Formula; Method; Remark; Thermochemical threshold energy at 0 K [eV]
gas-phase negative ion formation via e⁻ + CFBrI → CFI⁻ + Br; B2GP-PLYP-D3(BJ)//ωB97X-D3(BJ); not checked against measurements; 0.48